Computed values

## NaCu2S2 (P-3m1)
r²SCAN+rVV10 results
highest plasma frequency of any direction: 3.32 eV
difference between the highest and the lowest plasma frequency: 1.82 eV

## La2ZnSb4 (P-4m2)
r²SCAN+rVV10 results
highest plasma frequency of any direction: 5.28 eV
difference between the highest and the lowest plasma frequency: 3.51 eV

## NaAlGe (P4/nmm)
r²SCAN+rVV10 results
highest plasma frequency of any direction: 1.64 eV
difference between the highest and the lowest plasma frequency: 1.32 eV

## Zr5Sn3 (P6_3/mcm)
r²SCAN+rVV10 results
highest plasma frequency of any direction: 3.10 eV
difference between the highest and the lowest plasma frequency: 0.99 eV

## h-ZrRuP (P-62m)
r²SCAN+rVV10 results
highest plasma frequency of any direction: 4.24 eV
difference between the highest and the lowest plasma frequency: 2.23 eV

## Sr2PtZnGe2 (P-6m2)
r²SCAN+rVV10 results
highest plasma frequency of any direction: 5.16 eV
difference between the highest and the lowest plasma frequency: 4.23 eV

## LiCu2Sn (P63/mmc)
r²SCAN+rVV10 results
highest plasma frequency of any direction: 6.21 eV
difference between the highest and the lowest plasma frequency: 0.18 eV

## MgRhH (P4/mmm)
r²SCAN+rVV10 results
highest plasma frequency of any direction: 7.39 eV
difference between the highest and the lowest plasma frequency: 2.33 eV

## K2Mo3As3 (P-6m2)
r²SCAN+rVV10 results
highest plasma frequency of any direction: 2.65 eV
difference between the highest and the lowest plasma frequency: 1.94 eV

## La2H5 (I4_1/amd)
r²SCAN+rVV10 results
highest plasma frequency of any direction: 3.19 eV
difference between the highest and the lowest plasma frequency: 1.31 eV

## tetragonal yttrium dicarbide
r²SCAN+rVV10 results
highest plasma frequency of any direction: 7.60 eV

## ThPd2 (I4/mmm)
r²SCAN+rVV10 results
highest plasma frequency of any direction: 5.23 eV
difference between the highest and the lowest plasma frequency: 1.98 eV

## ScZn10Al2 (Immm)
r²SCAN+rVV10 results
highest plasma frequency of any direction: 5.75 eV
difference between the highest and the lowest plasma frequency: 1.19 eV

## Ir2PtBe4 (I4/mmm)
r²SCAN+rVV10 results
highest plasma frequency of any direction: 7.28 eV
difference between the highest and the lowest plasma frequency: 4.16 eV

## NaGa5Ge (P4/nmm)
r²SCAN+rVV10 results
highest plasma frequency of any direction: 7.67 eV
difference between the highest and the lowest plasma frequency: 5.61 eV

## Nb5Pd4P4 (I4/m)
r²SCAN+rVV10 results
highest plasma frequency of any direction: 2.67 eV
difference between the highest and the lowest plasma frequency: 0.08 eV